| Formula | Symmetry | System | Theory | Result |
|---|---|---|---|---|
| trigonal Ge$_{3}$Te$_{2}$ | P$\bar{3}$m1 | - | r2SCAN+rVV10 | net spin moment 0.0 μB per atom |
| orthorhombic CdZnSb$_{4}$ (cadmium zinc antimonide) | F222 | temperature: 600, bands: hse06, carriers: electrons, doping: 19 | r2SCAN's bands fitted to HSE06's (with spin-orbit coupling) | electronic band gap used (HSE06 hybrid functional, spin-orbit effects included) 0.28 eV |
| trigonal CuScS$_{2}$ (copper scandium sulfide) | P3m1 | - | DFT (r2SCAN) | density ρ 3.96 g/cm3; decomposition energy ΔE$_{d}$ (compound minus competing phases) -30 meV/atom; atomization energy per atom 4.95 eV/atom |
| orthorhombic Ba-Pt-Bi compound Ba$_{7}$Pt$_{2}$Bi$_{2}$ | Imm2 | - | r2SCAN+rVV10 | formation energy per atom -0.8 eV/atom |
| La3ThSi8 | P6/mmm | - | DFT (r2SCAN) | intrinsic resistivity at 300 K 34 μΩ-cm |
| Zr3Nb2Os3 | P63/mcm | - | DFT (PBEsol) | density ρ 11.95 g/cm3; DOS at E$_{F}$ 0.86 per eV per atom |
| rhombohedral SnGe$_{2}$Si$_{5}$ | R$\bar{3}$m | - | DFT (r2SCAN) | formation energy per atom 0.1 eV/atom |
| tetragonal Zr-Al compound Zr$_{3}$Al$_{2}$ | P4$_{2}$/mnm | spin-orbit: if heavy | linear response in r2SCAN | EPC constant λ (r2SCAN, SOC-corrected where applicable) 0.98 |
| MgNb2O4 | Pnnm | temperature: 300 | DFT (r2SCAN) | LTC in the direction of easiest heat flow at 300 K from the phonon Boltzmann equation at the r2SCAN level 45.48 W/mK; Tr(κ$_{L}$)/3 of the isotopically pure material at 300 K (BTE, r2SCAN functional) 30.19 W/mK; proportion of heat-carrying phonon scattering due to four-phonon interactions in an r2SCAN BTE calculation at 300 K 3.1 %; Λ at κ$_{cum}$/κ$_{L}$ = 0.5 (r2SCAN phonon BTE, 300 K) 40.8 nm; κ$_{ph}$,a (300 K, r2SCAN BTE) 33.23 W/mK; r2SCAN lattice thermal conductivity κ$_{L}$ in the b direction at 300 K from the phonon Boltzmann equation 10.26 W/mK |
| trigonal LiCaMgPTe | P3m1 | - | MPB, on r2SCAN with the gap of HSE06 | minimum pitch between two waveguides at 532 nm 504 nm |
| orthorhombic V$_{3}$(BO$_{3}$)$_{2}$ | Pnnm | temperature: 300 | r2SCAN+U | r2SCAN+U BTE 4ph share of heat-carrying phonon scattering at T = 300 K 4.1 %; phonon mean free path at 50% cumulative lattice thermal conductivity at 300 K (BTE, r2SCAN+U) 67.9 nm |
| cubic Ru-Rh-Al compound RuRh$_{3}$Al$_{4}$ | Im$\bar{3}$m | - | DFT (r2SCAN) | formation energy per atom -1.1 eV/atom |
| tetragonal Ir-Ga compound IrGa$_{3}$ | P4$_{2}$/mnm | - | DFT (r2SCAN) | density ρ 9.49 g/cm3; atomization energy per atom 4.29 eV/atom |
| cubic Ta$_{6}$WMnFe$_{8}$Sb$_{8}$ | F$\bar{4}$3m | - | DFT (r2SCAN) | theoretical energy band gap 0.0 eV |
| triclinic TiSnF$_{6}$ (titanium tin fluoride) | P1 | - | DFT (r2SCAN) | atomic volume 14 Å3/atom |
| Bi2OF4 | P-1 | - | r2SCAN+rVV10 | density ρ 8.39 g/cm3; decomposition energy ΔE$_{d}$ (compound minus competing phases) 27 meV/atom; atomization energy per atom 4.02 eV/atom |